Calculated properties

Compound  System  Method  Result
polar orthorhombic (Pca21) ZrO2 with Nb on 6.25% of the cation sites and N on 3.12% of the anion sites  stress-free, one quasi-random Zr30Nb2O62N2 cell  r2SCAN+rVV10  mean Born dynamical charge of Nb 6.13 e; mean Born dynamical charge of Zr 5.40 e; mean Born dynamical charge of O -2.71 e; mean Born dynamical charge of N -3.28 e
monoclinic (P21/c) Hf0.5Zr0.5O2 with Nb on 12.5% of cation sites and N on 6.25% of anion sites  zero external stress, random alloy modelled by one Hf14Zr14Nb4O60N4 SQS  r2SCAN+rVV10  mean Born dynamical charge of Nb 6.06 e; mean Born dynamical charge of Hf 5.27 e; mean Born dynamical charge of Zr 5.33 e; mean Born dynamical charge of O -2.66 e; mean Born dynamical charge of N -3.19 e